{"compound": "Sr₂Ag₂Sn₃", "space_group": "#12", "method": "DFT (r2SCAN)", "N(EF) with SOC [per eV per atom]": 0.48}
{"compound": "Ba2Ag3GaSn4", "space_group": "P-4m2", "method": "DFT (r2SCAN)", "N(EF) with SOC [per eV per atom]": 0.37}
{"compound": "ZnGa₃Sn", "space_group": "#11", "method": "DFT (r2SCAN)", "N(EF) with SOC [per eV per atom]": 0.33}
{"compound": "ZrTaAlC", "space_group": "#187", "method": "DFT (r2SCAN)", "N(EF) with SOC [per eV per atom]": 0.40, "atomization energy per atom with SOC [eV atom⁻¹]": 6.75}